{"compound": "bare Co(0001)", "system": "Co atom (in C11H10Co2O5; bonded to 5 C, and to 2 Co of the surface) of the adsorbed product of the step CCTBA → CO* + C11H10Co2O5* (CCTBA dissociates at its Co-C bond), coverage 1.19 per nm²", "method": "r2SCAN+rVV10", "remark": "the product may have lower forms", "smallest bond length d(Co–C) [Å]": 1.76, "d_max(Co–C) [Å]": 2.20, "shortest bond length Co-Co (to the surface) [Å]": 2.47, "longest bond length Co-Co (to the surface) [Å]": 2.48, "z − z(top heavy atom of the adsorbate-free surface) [Å]": 2.2}